Within HSE06//r2SCAN+rVV10, β-Si3N4(10-10) with 4.5 NH2 and 4.5 NH per nm², after replacing 1.5 NH2 per nm² by F (1.32 nm² surface cell) is found to have a VBM of the upper half of the slab vs. vacuum of -5.77 eV and a LUMO level of the upper half of the slab relative to vacuum of -0.77 eV.